Simulation summary

According to MS1, RuAl2 (Fddd) has a formation energy of -0.75 eV per atom.